DFT results

crystal; system; functional; remark; Si-O Wiberg bond order (bond to the leaving group); IAO partial charge of the central Si [e]; IAO atomic charge on the departing O atom [e]
the third transition state in the aqueous cleavage of the Si-O bond of SiF3-OTi(OH)3 (a cluster model of a silicate of Ti) by water; "3 further explicit waters, in pure water, associative path; at this point: Si-O breaks"; ωB97M-V/SMD//B3LYP-D4; the vibrations don't confirm a saddle; 0.11; 2.09; -0.77
second transition state in the aqueous cleavage of the Si-O bond of Si(C(CH3)3)(OH)2-OSiH3 (a cluster model of a low-k film or a silane's monolayer) by HF; "3 further explicit waters, etchant at 1 mol/L, associative path; at this point: H transfer"; ωB97M-V/SMD//B3LYP-D4; -; 0.42; 1.79; -0.92